Computed values

According to r2SCAN, vacancy-assisted Sc migration in AlNi (space group Pm-3m) (substituting for Al, as a complex with a vacant Al site) (remark: this method missed its lab check; an upper bound) has an activation energy of diffusion at a fixed vacancy concentration of 1.88 eV.